With DFT-HSE06, we obtain for the Co(Nb) defect in NbS (P3m1, No. 156) (1/18 substitution) an energy of substitution of 1.34 eV.

Calculations on Mg3CdHf4Bi4 (Amm2, No. 38) with PET-OMat-S (machine-learned potential) yield an isotropic aggregate V_S of 1.554 km/s and an elastic-constant Debye temperature T_D of 177.3 K.

With DFT-r2SCAN, we obtain for CePtSi (I41md, No. 109) a cell parameter a of 4.122 angstrom, a c of 14.65 angstrom, a mass per unit volume of 9.692 g/cm³, an average nearest-neighbor distance of 2.651 angstrom and a shortest interatomic contact of 2.403 angstrom. In the lab, CePtSi (I41md) shows a = 4.202, c = 14.484 Å (LaPtSi type).

With DFT (LDA), we obtain for SrAu2SnSe4 (I222) (remark: doubtful: it includes the strain energy of another functional's geometry) a formation energy of -0.60 eV atom⁻¹.

With DFT-r2SCAN, we obtain for a neutral P vacancy (4-fold site) in Ba3Cu4P4 (P-3m1) (33-atom cell) an average outward displacement of the defect's nearest neighbors of 0.614 angstrom and a maximum atomic displacement in the host lattice of 0.720 angstrom.

With r2SCAN+D3(BJ), we obtain for the S(Hf)^× defect in HfNbPtS6 (P3m1, No. 156) (36-atom supercell) an average outward displacement of the defect's nearest neighbors of -0.056 angstrom and a maximum atomic displacement in the host lattice of 0.232 angstrom.

Calculations on the (100) face of Cd2SnSiP4 (I-4, No. 82) (11.5 Å thick layer) with DFT-PBEsol yield a calculated lowest direct bandgap of 0.870 eV.

With BEEF-vdW, we obtain for the (100) surface of YRh2Zn4 (P42/mnm) (7.4 Å film) (remark: doubtful) a density of electronic states g(E) within roughly 0.2 eV on either side of the Fermi level of 0.422 states/eV per atom.

With AM05, we obtain for the Sr(K) defect (site 1 of 2) in K2ScTlCl6 (R3, No. 146) (1/8 substitution) a total spin magnetic moment of the cell of 1 μB and a largest single-site spin moment (m_max) of 0.240 μB.

With DFT-r2SCAN, we obtain for Hf3N (P6322) a cell parameter a of 5.563 angstrom and a c of 5.186 angstrom.

Calculations on Pb substituting for Na in NaMgLaWO6 (C2/m) (1 in 4) with optPBE-vdW (remark: doubtful: the moment doesn't fit the electron count, so bands are partly filled on this k-mesh) yield a calculated largest energy gap near the Fermi level of 3.072 eV and a calculated E_gap (HOMO-LUMO) of 0.000 eV.

Calculations on neutral antisite vanadium on the phosphorus sublattice in a sheet of VPO5 (28-atom supercell) with PBEsol+U yield a conduction band minimum below the vacuum level of 5.61 eV.

With PET-OMat-S (machine-learned potential), we obtain for the (10-10) face of Ag5Al (P-62m, No. 189) (4.3 Å thick layer) a γ_surf of 0.89 J m-2.

With r2SCAN+D3(BJ), we obtain for the (10-10) face of Hf6NO (R-3, No. 148) (8.0 Å thick layer) a calculated energy gap of 0.00 eV.

With HISS, we obtain for a film, in (100) orientation, of Rb3NiO2 (~9 Å thick, outermost Rb replaced by Cs) a net spin moment of 0.17 μB per atom.

With vdW-DF-cx, we obtain for the Co(Ge) defect in Cu2ZnGeTe4 (I-42m, No. 121) (1/4 substitution) (remark: doubtful: it includes the strain energy of another functional's geometry) an energy of substitution of 1.18 eV.

Calculations on Ba3SiS2O3 (R3m, No. 160) with SevenNet-0+D3(BJ) (machine-learned potential) yield a formation energy of -2.49 eV atom⁻¹.

Calculations on LuZnSn2 (P4/nmm, No. 129) with DFT (LDA) yield a density of electronic states g(E) within roughly 0.2 eV on either side of the Fermi level of 0.418 states/eV per atom.

With DFT-PBEsol, we obtain for a neutral Mg vacancy (next to 2 Ag, 5 La, 4 Mg and 1 Pt) in Mg4La2PtAg (Amm2) (32-atom cell) a density of electronic states g(E) within roughly 0.4 eV on either side of the Fermi level of 0.645 states/eV per atom.

Calculations on the V(Co)^× defect (next to 8 Co) in Fe3Co5 (R-3m, No. 166) (32-atom supercell) with DFT-r2SCAN yield a density of electronic states g(E) within roughly 0.4 eV on either side of the Fermi level of 0.553 states/eV per atom, an electron spin polarization in an energy window around E_F of -49.95 %, a total spin magnetic moment of the cell of 69.92 μB and a largest single-site spin moment (m_max) of 3.075 μB.

With r2SCAN+rVV10, we obtain for Sn6TeS8 (Cm, No. 8) a density of electronic states g(E) within roughly 0.4 eV on either side of the Fermi level of 0.301 states/eV per atom and an enthalpy of mixing ΔH_mix from the R-3m end members Sn2Te3 and Sn2S3 of 3.095 meV per atom.

Calculations on Co substituting for Fe in a sheet of YFeF6 (16.7% Co) with DFT-HSE06 yield a conduction band minimum below the vacuum level of 6.27 eV.

Calculations on the Zn(Cu) defect in BaLaCuO4 (I4mm, No. 107) (1/5 substitution) with DFT-r2SCAN yield a cell parameter a of 3.897 angstrom, a c of 13.02 angstrom, a mean dopant-site bond length (CN = 6) of 2.077 angstrom and a relative change in volume per atom of 0.651 %.

With DFT-PBEsol, we obtain for MgCd3SeSTe2 (Cm, No. 8) a hole eff. mass (directional harmonic avg.) of 0.219 mₑ, a G_H of 14.73 GPa, a VRH-averaged elastic modulus E of 39.96 GPa, a max. Γ phonon freq. (computed cell) of 304.5 cm⁻¹, an enthalpy of mixing ΔH_mix from the Cm end members MgCd3S2Te2 and MgCd3Se2Te2 of -1.016 meV per atom and a Poisson's ratio from the Hill-averaged bulk and shear moduli of 0.357.

With DFT-PBEsol, we obtain for the V(La)^× defect (site 3 of 4) in La4YLuO9 (Cm, No. 8) (30-atom supercell) a total spin magnetic moment of the cell of 1 μB and a largest single-site spin moment (m_max) of 0.486 μB.

Calculations on Al substituting for Ga (12-fold site) in SrCoGa5 (P4/mmm) (1 in 20) with DFT-HSE06 yield a density of electronic states g(E) within roughly 0.4 eV on either side of the Fermi level of 0.317 states/eV per atom.

With DFT-HSE06, we obtain for the (010) surface of BaPdO3 (C2/m) (5.6 Å film) an average nearest-neighbor distance of 2.105 angstrom, a geometric slab thickness excluding atomic radii of 4.855 angstrom and a shortest interatomic contact of 1.958 angstrom.

Calculations on the (10-10) face of AlGeO3 (P-31m, No. 162) (16.8 Å thick layer) with DFT-r2SCAN yield an IP of 6.88 eV.

With DFT-r2SCAN, we obtain for BaMnPtO6 (P312, No. 149) a cell parameter a of 5.120 angstrom, a c of 5.711 angstrom, a mass per unit volume of 6.191 g/cm³, an average nearest-neighbor distance of 1.970 angstrom and a shortest interatomic contact of 1.873 angstrom.

With SG4, we obtain for the (100) face of ZrNi2Al5 (I4/mmm, No. 139) (8.0 Å thick layer) a density of electronic states g(E) within roughly 0.2 eV on either side of the Fermi level of 0.513 states/eV per atom.

With DFT-r2SCAN, we obtain for the Zr(Ca) defect in CaRuNiSi2 (I-4m2, No. 119) (1/5 substitution) a density of electronic states g(E) within roughly 0.4 eV on either side of the Fermi level of 0.415 states/eV per atom.

Calculations on Zn4CdS4Se (I-4, No. 82) with DFT-HSE06 yield a calculated energy gap of 2.78 eV.